Neutral Au_In in tetragonal intermetallic CrAu6In (space group P4/mmm) (32-atom cell, from the pure elements) was studied in PBEsol (remark: not the ground state), where its formation energy equals 0.3 eV.
Within N12-SX, the trigonal ordered In0.25Al0.75As (11-20) surface (space group P3m1) (6.1 Å film) is found to have an E_vac − E_VBM of 5.7 eV.
rhombohedral BiScSrBaO6 (space group R3) was studied in LDA (remark: doubtful: it includes the strain energy of another functional's geometry), where its mixing enthalpy with respect to R-3 Ba2ScBiO6 and R-3 Sr2ScBiO6 equals 10.70 meV per atom.
Neutral H_i in rhombohedral intermetallic La2Rh3Al (space group R-3m) (24-atom cell) was studied in rev-vdW-DF2, where its mean density of states in a window of roughly ±0.4 eV centred on E_F equals 0.451 states/eV per atom.
S_P (site 2 of 2) in monoclinic Al2Ga3P3Sb2 (space group Cm) (1 in 9) was studied in PET-OMat-S (machine-learned potential), where its substitution energy equals -0.1 eV.
Within r2SCAN, neutral B_Ga in orthorhombic GaBP2 (space group Pmc2_1) (32-atom cell) is found to have a calculated largest spacing between adjacent energy levels near the Fermi level of 0.551 eV and a calculated electronic gap between occupied and empty levels of 0.551 eV.
the tetragonal intermetallic Ta4Mo (1 0 1) surface (space group I4/mmm) (9.5 Å film) was studied in r2SCAN+SOC, where its mean density of states in a window of roughly ±0.2 eV centred on E_F equals 1.002 states/eV per atom.
Within PBEsol, Bi_Sn in tetragonal intermetallic Mg7Sn (space group I4/mmm) (1 in 9) is found to have a substitution energy of 0.1 eV.
the tetragonal intermetallic Mn2FeNi (1 0 0) surface (space group I-4m2) (7.0 Å film) was studied in PBEsol (remark: doubtful), where its surface energy γ equals 3.4 J/m^2.
Within HISS, neutral O_i in tetragonal tantalum silicide Ta3Si2 (space group P4/mbm) (30-atom cell) is found to have a mean density of states in a window of roughly ±0.4 eV centred on E_F of 0.386 states/eV per atom.
tetragonal intermetallic CaNi4Sn6 (space group I-42m) was studied in HSE06, where its mean density of states in a window of roughly ±0.4 eV centred on E_F equals 0.388 states/eV per atom.
Al substituting for Zn (site 2 of 2) in MgCdZnSe3 (space group P3m1) (1 in 6) was studied in HSE06 (remark: doubtful), where its calculated largest spacing between adjacent energy levels near the Fermi level equals 1.669 eV, its total spin magnetic moment of the cell equals 0.000 μB and its largest on-site spin moment equals 0.000 μB.
The (100) surface of AgCuIn2Te4 (space group I-42m) (9.5 Å film) was studied in PBEsol, where its electron affinity equals 4.8 eV.
Within SevenNet-l3i5 (machine-learned potential), the orthorhombic LaMgNO (1 0 0) surface (space group Pca2_1) (14.2 Å film) is found to have a surface energy γ of 0.8 J/m^2.
Within r2SCAN+SOC, Hg_Zn in trigonal intermetallic CaMgZn2Al2 (space group P-3m1) (1 in 12) is found to have a substitution energy of -0.3 eV.
Within HSEsol, the hexagonal intermetallic Hf6ZrTi2 (10-10) surface (space group P6/mmm) (8.4 Å film) is found to have a mean density of states in a window of roughly ±0.2 eV centred on E_F of 0.586 states/eV per atom.